First-principles data

PBEsol run on Pt3Ge (I4/mcm) (remark: doubtful: the average over energy may be far from the value at the Fermi level itself, and can even change the other way) finished: density of states within about 0.2 eV of the Fermi energy = 0.249 states/eV per atom
r²SCAN-L run on CuAs2PtO6 (R3) finished: density of states within about 0.2 eV of the Fermi energy = 0.370 states/eV per atom, spin polarisation near the Fermi level = -94.36 %, highest spin magnetic moment among all atomic sites = 0.570 μ_B
PBEsol run on intermetallic MnOs6Ga (P-6m2) finished: density of states within about 0.2 eV of the Fermi energy = 1.044 states/eV per atom
OFR2 run on intermetallic In2AgAu3Sn3 (P3m1), +4.5% shear, axes [11-20] and [0001] (remark: doubtful) finished: density of states within about 0.2 eV of the Fermi energy = 0.305 states/eV per atom
LDA run on intermetallic RhPtAl2 (P4/mmm) finished: density of states within about 0.2 eV of the Fermi energy = 0.265 states/eV per atom, avg. Fermi velocity vF = 8.236 10⁵ m/s
mBEEF run on intermetallic Zr2CoAu3 (P4mm) finished: density of states within about 0.2 eV of the Fermi energy = 0.385 states/eV per atom, spin polarisation near the Fermi level = -14.31 %, highest spin magnetic moment among all atomic sites = 1.367 μ_B
HSE06 run on Y4AlAs5 (I4/m) finished: density of states within about 0.2 eV of the Fermi energy = 0.036 states/eV per atom
rev-vdW-DF2 run on tin platinum telluride (Sn2PtTe6) (P-3m1) finished: density of states within about 0.2 eV of the Fermi energy = 0.535 states/eV per atom, modulus of rigidity (Hill average) = 14.43 GPa, aggregate Young's modulus Y (VRH) = 39.60 GPa, stiffness matrix element C11 = 88.28 GPa, stiffness matrix element C12 = 35.82 GPa, stiffness matrix element C13 = 40.12 GPa
PBEsol run on Ru2AgCu5 (P3m1) (remark: doubtful: the average over energy may be far from the value at the Fermi level itself, and can even change the other way) finished: density of states within about 0.2 eV of the Fermi energy = 0.819 states/eV per atom
r²SCAN run on calcium rhodium chloride (CaRhCl6) (R-3), +3.38% shear, axes [0001] and [11-20] finished: density of states within about 0.2 eV of the Fermi energy = 0.803 states/eV per atom, total energy per atom referenced to zero strain = 1.693 meV atom⁻¹, τ_shear = 0.676 GPa
LDA run on intermetallic PdNiAu6 (I4/mmm) finished: density of states within about 0.2 eV of the Fermi energy = 0.491 states/eV per atom
HSE06 run on titanium vanadium carbide (TiV2C2) (Immm) finished: density of states within about 0.2 eV of the Fermi energy = 0.271 states/eV per atom, modulus of rigidity (Hill average) = 157.3 GPa, aggregate Young's modulus Y (VRH) = 382.9 GPa, polycrystalline Poisson's ratio ν (Hill average) = 0.217, aggregate compressional wave velocity VP = 9.029 km s⁻¹, transverse wave speed cT in a polycrystalline solid = 5.428 km s⁻¹
LDA run on intermetallic InY2Pd3 (P4/mmm) (remark: doubtful: the k-mesh, or the interpolation on it, may be too coarse) finished: density of states within about 0.2 eV of the Fermi energy = 0.540 states/eV per atom
r²SCAN run on Ag5Al4 (P-1), -0.75% uniaxial strain along [001] finished: density of states within about 0.2 eV of the Fermi energy = 0.195 states/eV per atom, total energy per atom referenced to zero strain = 0.398 meV atom⁻¹, uniaxial stress (tension positive) = -1.106 GPa
r²SCAN run on TiPd2Ag4 (C2/m), -1% uniaxial strain along [010] finished: density of states within about 0.2 eV of the Fermi energy = 0.440 states/eV per atom
MS2 run on intermetallic Zr2Co2Li (Immm) (remark: doubtful: the average over energy may be far from the value at the Fermi level itself, and can even change the other way) finished: density of states within about 0.2 eV of the Fermi energy = 0.771 states/eV per atom
HSE06 run on intermetallic TiCoCuZn (F-43m) finished: density of states within about 0.2 eV of the Fermi energy = 0.271 states/eV per atom, spin polarisation near the Fermi level = 40.63 %, modulus of rigidity (Hill average) = 74.64 GPa, aggregate Young's modulus Y (VRH) = 188.8 GPa, stiffness matrix element C11 = 183.3 GPa, stiffness matrix element C12 = 108.8 GPa
LDA run on VMnCoPt (Pmmm) finished: density of states within about 0.2 eV of the Fermi energy = 0.652 states/eV per atom, avg. Fermi velocity vF = 3.933 10⁵ m/s, spin polarisation near the Fermi level = -8.64 %, modulus of rigidity (Hill average) = 170.0 GPa, aggregate Young's modulus Y (VRH) = 422.4 GPa, highest spin magnetic moment among all atomic sites = 1.579 μ_B
PBEsol run on niobium chromium boride (Nb2CrB6) (P6/mmm) finished: density of states within about 0.2 eV of the Fermi energy = 0.336 states/eV per atom, spin polarisation near the Fermi level = -2.93 %, highest spin magnetic moment among all atomic sites = 1.504 μ_B, magnetocrystalline anisotropy energy (MAE, easy axis positive) = 0.004 meV atom⁻¹, magnetocrystalline anisotropy energy density (positive for an easy axis) = 0.078 MJ/m³, orbital moment of the most magnetic element = -0.002 μ_B
AM05 run on intermetallic AuCu (Pm-3m), +2.4% biaxial strain in (001), no Poisson relaxation finished: density of states within about 0.2 eV of the Fermi energy = 0.306 states/eV per atom, avg. Fermi velocity vF = 10.79 10⁵ m/s, total energy per atom referenced to zero strain = 15.76 meV atom⁻¹, average in-plane normal stress (+ tensile, − compressive) = 6.839 GPa
PBEsol run on CdSc2CSn (P4/mmm) finished: density of states within about 0.2 eV of the Fermi energy = 0.274 states/eV per atom, modulus of rigidity (Hill average) = 64.70 GPa, aggregate Young's modulus Y (VRH) = 159.7 GPa, stiffness matrix element C11 = 209.6 GPa, stiffness matrix element C12 = 43.55 GPa, stiffness matrix element C13 = 54.78 GPa
r²SCAN run on Sr2Co2GeSi (P4mm), keeping the Sr2Rh2GeSi lattice finished: density of states within about 0.2 eV of the Fermi energy = 0.914 states/eV per atom
PBEsol run on intermetallic Cr3Co (Pm-3n), keeping the Cr3Pd lattice finished: density of states within about 0.2 eV of the Fermi energy = 1.351 states/eV per atom, spin polarisation near the Fermi level = -13.91 %, highest spin magnetic moment among all atomic sites = 0.992 μ_B
r²SCAN run on intermetallic BaNi3 (R-3m), (0001) in-plane biaxial strain of -1.5% finished: density of states within about 0.2 eV of the Fermi energy = 0.795 states/eV per atom, avg. Fermi velocity vF = 3.199 10⁵ m/s, total energy per atom referenced to zero strain = 7.136 meV atom⁻¹, average in-plane normal stress (+ tensile, − compressive) = -4.020 GPa
r²SCAN run on Sc2SiSe (R-3m), +3% uniaxial strain along [11-20] finished: density of states within about 0.2 eV of the Fermi energy = 0.175 states/eV per atom, avg. Fermi velocity vF = 5.412 10⁵ m/s, total energy per atom referenced to zero strain = 5.821 meV atom⁻¹, uniaxial stress (tension positive) = 3.100 GPa
LDA run on intermetallic Ag3Cu2NiSn2 (R3m) finished: density of states within about 0.2 eV of the Fermi energy = 0.324 states/eV per atom
LDA run on manganese telluride (MnTe2) (Cmce), (001) in-plane biaxial strain of -0.8% finished: density of states within about 0.2 eV of the Fermi energy = 0.675 states/eV per atom, spin polarisation near the Fermi level = -42.48 %, highest spin magnetic moment among all atomic sites = 2.245 μ_B, total energy per atom referenced to zero strain = 0.774 meV atom⁻¹, average in-plane normal stress (+ tensile, − compressive) = -0.612 GPa [measured: unstrained MnTe2 (cubic, Pa-3): ordered moment = 5 μB (for Mn, 4.2 K)]
r²SCAN run on CrMoPAs3 (Cm) finished: density of states within about 0.2 eV of the Fermi energy = 0.295 states/eV per atom
WC run on intermetallic Ti4MoRu3 (P4/mmm) finished: density of states within about 0.2 eV of the Fermi energy = 0.623 states/eV per atom
HSE06 run on Ti2MoSe2Te4 (P3m1), keeping the W2MoSe2Te4 lattice finished: density of states within about 0.2 eV of the Fermi energy = 0.263 states/eV per atom
HSE06 run on Y3Cu2Au (P4/mmm) finished: density of states within about 0.2 eV of the Fermi energy = 0.467 states/eV per atom
PBEsol run on PtCu5 (C2/m) finished: density of states within about 0.2 eV of the Fermi energy = 0.328 states/eV per atom